Simulation summary

Task: estimate the Boltzmann equation in r²SCAN result for rhombohedral ordered Ga₁.₅Al₀.₅O₃ (space group No. 148).
Answer: share of the lattice thermal conductivity that is tunnelling between modes in r2SCAN at 300 K 5.56 %, ratio of the best direction's lattice thermal conductivity to the worst's at 300 K by the Boltzmann equation in r2SCAN 1.25, lattice thermal conductivity in its worst direction at 300 K by the Boltzmann equation in r2SCAN 11.49 W/(m K), mean width of the phonons, as a share of their frequency, in r2SCAN at 300 K 1.6 % and mean lattice thermal conductivity at 300 K by the Boltzmann equation in r2SCAN 12.43 W/(m K)

Task: estimate the r²SCAN+rVV10 result for monoclinic ordered Hg₀.₅Zn₀.₅Te₀.₇₅S₀.₂₅ (space group No. 5).
Answer: volume 29 Å³/atom

Q: What does r²SCAN with spin-orbit coupling give for RbCd4As3 (space group R-3m)?
A: The inversion energy by r2SCAN (negative if inverted) is -0.21 eV.

Q: What does r2SCAN give for CaAl2O4 (space group P21/m) (remark: without LO-TO splitting)?
A: The highest zone-center phonon is 756 cm-1.

Task: estimate the r²SCAN+rVV10 result for tetragonal Ag₂BeSnSe₄ (space group No. 82).
Answer: shear modulus 16 GPa and Young's modulus 43 GPa

Task: estimate the r²SCAN+rVV10, at 300 K with vibrations result for rhombohedral ZnGaAsS (space group No. 160).
Answer: volume at 300 K with vibrations by r2SCAN 21.20 Å³ per atom

Task: estimate the r2SCAN result for Eu2Os2B2C (space group C2/m).
Answer: volume 17 Å³/atom

Task: estimate the r²SCAN+rVV10 result for a (112̄0)-oriented surface of rhombohedral ordered HgTe₀.₈Se₀.₂ (space group No. 160).
Answer: surface energy 0.2 J/m2

Task: estimate the r2SCAN result for tetragonal Cr₅B₂P (space group No. 140) (remark: the magnetic order is undecided).
Answer: magnetic moment 0.5 μB/atom

Q: What does r2SCAN give for ReO3-type CaHfF₆?
A: The formation energy is -4.2 eV/atom.

Task: estimate the HSE06 result for orthorhombic BaZn₂O₃ (space group No. 71).
Answer: computed least direct gap 3.68 eV, density 6.57 g/cm³ and energy above competing phases 44 meV/atom

Q: What does r2SCAN give for orthorhombic scandium monogermanide (space group No. 63)?
A: The bulk modulus is 97 GPa.